the study of adsorption in HSE06+D4 (starting from r2SCAN+rVV10's structures) predicts that the (100) surface of AgIn3Sb2Te2 [P-4m2] (slab: large) has a hydrogen adsorption energy E_ads at the HSE06-D4 level of 0.35 eV.

r²SCAN gives TbMnO3 [P63cm] (remark: 4f moments left out) a net moment per magnetic atom from an unconstrained noncollinear calculation of 0.00 Bohr magnetons and a magnetization allowing for noncollinear spins of 0.00 T.

r²SCAN predicts that the tetragonal ScSi2 (105) surface [I41/amd, no. 141] has an E_vac − EF of 4.3 eV.

r2SCAN+U predicts that orthorhombic CrNb8Mo7O32 [Fmmm, no. 69] has a highest magnetic moment on any atom of 2.43 Bohr magnetons, a magnetization of 0.00 T and a lowest energy among non-FM spin configurations, referenced to FM of -53 meV per magnetic atom.